{"formula": "a shorted capacitor of wurtzite Al0.67Sc0.33N (0001) between Ti-ended TiN(111) electrodes", "case": "8 cation planes thick, ordered alloy with zigzag chains of the rarer cation, rock-salt TiN strained to fit the film, abrupt single-domain model, polarized from bottom to top, with one N vacancy in the layer of cation plane 3 from the bottom, one per 55 Å², neutral cell, planes counted from the interface that the polarization points away from", "xc": "r2SCAN+rVV10", "remark": "not checked against measurements; the electrode is strained by up to 5.6%", "out-of-plane polar off-centering of cations relative to anions in cation plane 7 [angstrom]": 0.55, "out-of-plane polar off-centering of cations relative to anions in cation plane 8 [angstrom]": 0.59}
{"formula": "fluorinated (-111)-oriented slab of monoclinic HfO2 with 18.3 × 10¹⁴ fluorine atoms per cm²", "case": "reaction Hf* + F* + H2(g) → HfH* + HF(g) at a top Hf atom (originally bonded to 6 F; already out on the surface, 6.3 Å from its lattice site), surface: rebuilt, cell area: 1.31 nm²", "xc": "r2SCAN+rVV10", "remark": "not checked against measurements; the surface has many rebuilt forms, and lower ones may exist; the surface is metastable, as it has a lower form", "reaction energy of ligand uptake [eV]": 2.26}
{"formula": "post-reactive complex for InF3 + Si2Cl6 → In(SiCl3)F2 + SiCl3F (silylation, gas phase)", "case": "multiplicity = 1", "xc": "ωB97M-V//ωB97X-D3(BJ)", "remark": "not checked against measurements", "H_rel (298 K, separated reactants as zero) [kJ/mol]": -185.3}
{"formula": "Al3Zr", "sg": "I4/mmm", "case": "D0₂₃, sheared on (010) toward [100] under pure shear stress, all other stresses relaxed", "xc": "DFT-PBEsol", "remark": "the same calculation in r2SCAN missed its lab check", "theoretical strength in shear τ_th (first local maximum of the Cauchy stress) [GPa]": 17.2}
{"formula": "Si(100)-2×1 saturated with one OH and one H per dimer (OH groups aligned on one side of the row)", "case": "band of the Si-O stretch of OH bonded to Si (mixed with the motion of the slab's own bonds; 4 modes per cell), cell area 1.2 nm²", "xc": "rev-vdW-DF2", "intensity-weighted ⟨ν̃_harm⟩ [cm-1]": 794}
{"formula": "reaction RhCp(CO)2* → Rh(cyclo[CCHCHCHCH])(CO)2* + H* on Rh(211) precovered with 7.9 NH per nm²", "case": "surface cell area 1.78 nm²", "xc": "harmonic transition-state theory on optB88-vdW//rev-vdW-DF2", "remark": "the same calculation in rev-vdW-DF2 missed its lab check on clean surfaces' barriers; the barrier may be too low, as DFT didn't follow the whole path; DFT didn't follow the whole path; the saddle is mainly another motion than the bond's breaking; may be too fast, as any rise to the separated fragments isn't counted", "log10 of the reactive sticking probability at 300 °C, assuming no blocking by the layer": 0.0}
{"formula": "gaseous GeMe3(OAc)", "case": "name: (acetato)trimethylgermane", "xc": "binary-encounter-Bethe (BEB) theory on G0W0 levels//ωB97X-D3(BJ)", "remark": "not checked against measurements", "total ionization cross section at an incident electron energy of 100 eV [Å²]": 20.4, "total ionization cross section at an incident electron energy of 200 eV [Å²]": 16.3, "total ionization cross section at an incident electron energy of 500 eV [Å²]": 9.65, "total ionization cross section at an incident electron energy of 1000 eV [Å²]": 5.86}
{"formula": "β-Ga2O3", "sg": "C2/m", "case": "Al on Ga's site next to Mg on Ga's site, in its lowest form at each charge", "xc": "HSEsol", "remark": "not checked against measurements", "V_rel (q = +1, E_F = VBM) [Å^3]": 1.7, "ΔV_rel (q = +1, E_F = E_C) [Å^3]": 8.8}
{"formula": "amorphous Ga-Zn oxide (Ga:Zn = 2:1)", "case": "O atom (bonded to 1 Ga and 2 Zn; 3.33 Å from the defect) at interstitial H (charge -1; as a hydroxyl; nearest metals Ga at 2.4 Å, Zn at 2.5 Å, Ga at 2.7 Å, Zn at 2.8 Å and Ga at 2.9 Å)", "xc": "HSE06 on r2SCAN geometries", "remark": "such values missed their lab check; a learned potential made the glass; metals trap two of the electrons; includes a lasting rearrangement of the glass", "¹⁷O quadrupolar coupling constant C_Q [MHz]": 4.53}
{"formula": "OH* dissociation to H* + O* on Si-terminated tetragonal WSi2(112) at a preadsorbed O density of 14.5 nm⁻²", "case": "surface cell area 1.24 nm²", "xc": "rev-vdW-DF2", "remark": "not checked against measurements; the surface itself rearranges; the layer rearranges into a higher form than its reference, and a lower one may exist; the layer rearranges into a lower form than its reference; the layer has a lower arrangement that the search missed; may include a further rebuilding of the surface", "reaction energy for separately adsorbed reactants and products [eV]": 0.00}
{"formula": "aniline adsorbed on bare zinc-blende ZnS(110)", "case": "coverage 0.82 per nm², intact", "xc": "r2SCAN+rVV10", "adsorption-induced deformation energy of the surface [eV]": 0.32, "E(adsorbate in adsorbed geometry) − E(relaxed free adsorbate) [eV]": 0.05, "adsorbate-surface interaction energy relative to the deformed fragments [eV]": -1.69, "adsorption energy contribution from nonlocal vdW correlation [eV]": -0.38}
{"formula": "monoclinic HfO2", "case": "La_Hf-H_i pair, charge -2, atom: Hf with 7 O at 1.98 to 2.33 Å and 1 H at 2.10 Å, 2.1 Å from the defect", "xc": "HSE06 ΔSCF on r2SCAN geometries", "remark": "such values missed their lab check, which had only other elements; the frozen core may make Hf's shifts 10 to 20% too large", "Hf 4f BE shift vs. pristine crystal [eV]": -0.70}
{"formula": "the reaction Si3H8* → SiH3SiH2SiH2* + H* on Ni/Si-terminated NiSi(111) precovered with 1.9 acac per nm²", "case": "1.54 nm² cell, acac: acetylacetonate", "xc": "harmonic transition-state theory on r2SCAN+rVV10//rev-vdW-DF2", "remark": "the same calculation in rev-vdW-DF2 missed its lab check on clean surfaces' barriers", "log₁₀(k_−1/s⁻¹), reverse step, per site with θ = 1 for each reacting adsorbate, T = 300 °C": -1.1, "log10 of the reactive sticking probability at 300 °C, assuming no blocking by the layer": -2.5}
{"formula": "clean Cu2O(111)", "case": "surface O atom (bonded to Cu, and to C and Ga of the adsorbate; 0.8 Å above the adsorbate-free surface's top heavy atom) beside reacted GaEt3 (split into C4H10Ga (on O) and C2H5CuO (with CuO from the slab, with no bond to the surface)), adsorption density 0.81 nm⁻²", "xc": "r2SCAN on r2SCAN+rVV10 geometries", "remark": "another termination may be more stable; the surface is metastable, as it has a lower form; includes a rearrangement of the slab; other products may be lower", "Q_Bader of O (ground state) [e]": -1.20, "final-state Bader charge of O, including the core-hole charge [e]": -0.74}
{"formula": "the aqueous equilibrium [Ce(H2O)8]³⁺ + C4H5NO4²⁻ ⇌ [Ce(C4H5NO4)(H2O)6]⁺ + 2 H2O", "case": "ligand, in any protonation state: L-aspartate", "xc": "PBE0-D3(BJ)/SMD//B3LYP-D4 with no outer waters", "remark": "the same calculation in ωB97M-V/SMD missed its lab check; the method's mean absolute error on like measurements is 10.0 log units", "log10 of the association constant at 25 °C": 17.1}
{"formula": "SiHCl3* → SiCl3* + H* on a RuSi(110) slab (CsCl type, Ru/Si-terminated) with a preadsorbed O coverage of 12.3 nm⁻²", "case": "surface cell area 0.97 nm²", "xc": "RPBE//rev-vdW-DF2", "remark": "the layer has a lower arrangement that the search missed; the barrier may be too high, as the path starts above the reactants' lowest state; the surface itself rearranges; counts from the reactant's rearranged layer; the top may be too high, as its layer is in a higher form than the reactant's; the search may have missed a lower arrangement of the layer; may include a further rebuilding of the surface", "transition-state energy relative to the gas-phase reactant [eV]": 2.48}